Computed values

According to r2SCAN, In4AlGaN6 in Cm has a ΔHf of -0.40 eV atom⁻¹.

According to r2SCAN+rVV10, Ti4S6TeSe in Pm (remark: doubtful: it includes the strain energy of another functional's geometry) has a ΔHf of -1.45 eV atom⁻¹.

According to PBEsol, MoZrN2 in P-6m2 has a ΔHf of -1.07 eV atom⁻¹.

According to rev-vdW-DF2, SnGe3Se2Te2 in Pm has a ΔHf of -0.20 eV atom⁻¹.

According to r2SCAN, silica (SiO2) in I4_1/amd has a ΔHf of -2.81 eV atom⁻¹. In experiments on SiO2 (alpha quartz, P3121), the formation enthalpy is -910.94 kJ/mol.

According to LDA, Pb4C3Ge in P3m1 (remark: doubtful: it includes the strain energy of another functional's geometry) has a ΔHf of 1.30 eV atom⁻¹.

According to PBE, Ni3Ru3Ta2 in Pmmm has a ΔHf of -0.30 eV atom⁻¹.

According to PBEsol, C40 tantalum disilicide has a ΔHf of -0.58 eV atom⁻¹. As measured, it has a formation enthalpy of -116 kJ/mol (298 K).

According to PBE, Hg3Zn3SSe5 in P3m1 (remark: doubtful: it includes the strain energy of another functional's geometry) has a ΔHf of -0.43 eV atom⁻¹.

At the LDA level, NbTiSi4 in F222 (remark: doubtful: it includes the strain energy of another functional's geometry) shows a ΔHf of -0.64 eV atom⁻¹.

According to LDA, zirconium germanate (ZrGeO4) in P2_1/c (remark: doubtful: it includes the strain energy of another functional's geometry) has a ΔHf of -2.85 eV atom⁻¹.

At the LDA level, GaCuAsCl in R3m shows a ΔHf of -0.18 eV atom⁻¹.